DFT results

DFT (PBEsol) gives the antipolar Pbca phase of ZrO2 with Sc substituted on 6.25% of the cation sites and 1.56% of the O sites vacant for charge compensation (stress-free, Zr30Sc2O63 SQS supercell, one configuration) (remark: not checked against measurements) an energy difference from the polar Pca2_1 phase, E − E(Pca2_1) of -7.8 meV per formula unit.